## tetragonal Sr2ZrSnO6 (I4/m, #87), (001) biaxial strain, ε = +1.5%
r2SCAN results
strain component in the direction normal to (001): -0.863 %

## tetragonal CuO (P42/mmc, #131), (001) biaxial strain, ε = -1.5%
PBE results
remark: doubtful
strain component in the direction normal to (001): 1.188 %

## tetragonal Hf4NbN5 (I4/mmm, #139), (001) biaxial strain, ε = +3%
PBEsol results
strain component in the direction normal to (001): -1.114 %

## tetragonal Cu2OSe (P-4m2, #115), (001) biaxial strain, ε = +1.6%
PBE results
strain component in the direction normal to (001): -1.305 %

## rutile WO2 (P42/mnm, #136), (001) biaxial strain, ε = -1.2%
PBEsol results
strain component in the direction normal to (001): 0.834 %

## tetragonal Zn2SSe (P-4m2, #115), (001) biaxial strain, ε = +1.5%
PBE results
strain component in the direction normal to (001): -1.704 %

## Cd4HgTe5 (I-4), +2% biaxial strain in the (001) plane
PBEsol results
strain component in the direction normal to (001): -2.761 %

## CuSe (Cmcm), -1.6% biaxial strain in the (001) plane
PBEsol results
remark: doubtful
strain component in the direction normal to (001): 0.828 %